{"compound": "Ag1 B1 O2", "space_group": "No. 15", "method": "rVV10", "incompressibility [GPa]": 84}